First-principles data

ordered Cd₀.₂₅Hg₀.₇₅Te (space group I4̄2m, tetragonal) by BEEF-vdW → lowest ω_opt(Γ) (< 0 if imaginary) 14.74 cm⁻¹
Ta₂CSn (space group R3̄m, rhombohedral) by MACE-MPA-0 (machine-learned potential) → lowest ω_opt(Γ) (< 0 if imaginary) 64.92 cm⁻¹
Ga₃Al₂N₄P (space group Cm, monoclinic), -2% biaxial strain parallel to (010) by DFT (PBEsol) → lowest ω_opt(Γ) (< 0 if imaginary) 98.32 cm⁻¹
Ni3S (space group Cmcm), +1.5% biaxial strain in the (001) plane by PET-OMat-S (machine-learned potential) → lowest ω_opt(Γ) (< 0 if imaginary) 90.97 cm⁻¹